First-principles data

Crystal; Space group; Functional; Bulk modulus [GPa]
Zr4O5N2; #42; r2SCAN; 197
ZrMoGeC; P-6m2; PBEsol; 192
Er2Cu2In; #127; r2SCAN; 83
TlCu2TaTe4; #5; r2SCAN+rVV10; 24
PdBi4; #229; r2SCAN+rVV10; 66
NaCuGa2Te4; #121; r2SCAN; 40
Mo3AlC; #63; r2SCAN; 216
PdPtSe2; #84; r2SCAN; 118
Nb3TeIBr3Cl3; #164; r2SCAN+rVV10; 26
Ni3O4; #12; r2SCAN+U; 189
Cs2Ge2Te5; P213; r2SCAN+rVV10; 11
ScTi3C3; #221; r2SCAN; 200